First-principles data

crystal, case, theory, remark, result
amorphous Al2O3 bearing 7.2 OH groups per square nanometer, "O atom (bonded to C and Si, and to Al of the surface) of intact adsorbed SiMe3(OMe), adsorbate coverage of 0.90 per nm²", r²SCAN on r²SCAN+rVV10 geometries, "one small patch, and a learned potential made the glass; the surface is metastable, as it has a lower form", "O Bader charge (ground state) -1.42 e; final-state Bader charge of O, including the core-hole charge -0.82 e; ΔN_Bader of the adsorbate (core-hole state minus ground state, overestimates charge transfer) 0.10"
"dried a-SiO2 with strained, exposed Si atoms and 1.4 free OH groups per nm²", "surface O atom (bonded to Si, and to Al of the adsorbate; 1.7 Å below the adsorbate-free surface's top heavy atom) beside reacted AlCl3 (split into AlCl2 (on O) and Cl (on Si)), adsorbate coverage of 0.69 per nm²", r²SCAN on r²SCAN+rVV10 geometries, "one small patch, and a learned potential made the glass; the surface is metastable, as it has a lower form; other products may be lower", "O Bader charge (ground state) -1.62 e; final-state Bader charge of O, including the core-hole charge -0.90 e"
"hydroxylated monoclinic HfO2(-111) surface (2.3 terminal OH/nm², 2.3 bridging OH/nm²)", "O atom (in C9H21HfO3; bonded to C and Hf) of the adsorbed product of the step O-H* + Hf(OiPr)4 → O-Hf(OiPr)3* + iPrOH, adsorbate coverage of 0.76 per nm²", r²SCAN on r²SCAN+rVV10 geometries, the product may have lower forms, "O Bader charge (ground state) -1.24 e; final-state Bader charge of O, including the core-hole charge -0.72 e; ΔN_Bader of the adsorbate (core-hole state minus ground state, overestimates charge transfer) 0.21"